BaSb (C2/m, #12) was studied in HSE06 hybrid DFT (remark: doubtful: it includes the strain energy of another functional's geometry), where its ΔEf equals -1.1 eV/atom.
In5As4Sb (R3m, #160) was studied in r2SCAN meta-GGA, where its ΔEf equals -0.3 eV/atom.
Within vdW-DF-C09, RbMg4P2Bi (P4/mmm, #123) (remark: doubtful: it includes the strain energy of another functional's geometry) is found to have a ΔEf of -0.5 eV/atom.
LaCuSi3 (I4mm) was studied in r2SCAN+rVV10 (remark: doubtful: it includes the strain energy of another functional's geometry), where its ΔEf equals -0.4 eV/atom.
Within DFT-LDA, TiMoGe (Pmmn, #59) (remark: doubtful: it includes the strain energy of another functional's geometry) is found to have a ΔEf of -0.5 eV/atom.
CaGa2O4 (Fd-3m, #227) was studied in vdW-DF-C09, where its ΔEf equals -2.4 eV/atom.
Within RPA@r2SCAN, Ta2MoNi (P4/mmm, #123) is found to have a ΔEf of -0.1 eV/atom.
Within HSE06 hybrid DFT, Sc6InN7 (I4/mmm, #139) is found to have a ΔEf of -1.7 eV/atom.
KNa2BiBr6 (R3, #146) was studied in MACE-MPA-0 (machine-learned potential), where its ΔEf equals -1.4 eV/atom.
Within r2SCAN meta-GGA, CuAu2AsTe4 (I-42m, #121) is found to have a ΔEf of 0.0 eV/atom.
Within PET-OMat-S (machine-learned potential), BaSrTiTe2Se2 (P2_1, #4) is found to have a ΔEf of -1.5 eV/atom.
Lu2ScZrP4 (P2/m, #10) was studied in PET-OMAD-S (machine-learned potential), where its ΔEf equals -1.5 eV/atom.